First-principles data

r²SCAN on r²SCAN+rVV10 geometries run on clean Rh(111), surface Rh atom (bonded to 9 Rh, and to N and Hf of the adsorbate; 0.2 Å above the adsorbate-free surface's top heavy atom; one of 2 alike) beside the adsorbed product of the step Hf(NMe2)4 → Hf(NMe2)3* + NMe2*, surface concentration Γ = 1.01 nm⁻² (remark: the product may have lower forms) finished: Bader charge of Rh (ground state) = -0.02 e, Bader charge of Rh (with the core hole, counting its charge) = -0.12 e